DFT results

| Crystal | Symmetry | Method | Result |
|---|---|---|---|
| Ni2MnIrO6 | R3 | r²SCAN | calculated energy band gap 0.0 eV |
| Ca3Mg3N4 | Pm | r2SCAN+rVV10 | formation enthalpy -1.0 eV per atom |
| MgMnRbSb2 | I-4m2 | r²SCAN | ρ 4.34 g/cm³; decomposition energy (negative if stable) 49 meV per atom; atomisation energy per atom 2.64 eV per atom; N(EF) 0.34 per eV per atom |
| Cs2GdI6Li | P63mc | PBE | ρ 4.35 g/cm³; decomposition energy (negative if stable) 4 meV per atom; atomisation energy per atom 2.93 eV per atom |
| EuNiSi3 | I4mm | PBE | shear elastic modulus 62 GPa; E 154 GPa |
| BaGeMn | P4/nmm | r²SCAN | B0 30 GPa |
| Al2KO4Tl | R-3 | r²SCAN | magnetic moment per atom 0.0 Bohr magnetons per atom |
| Y2Fe3Si | P63/mmc | r²SCAN | formation enthalpy -0.3 eV per atom |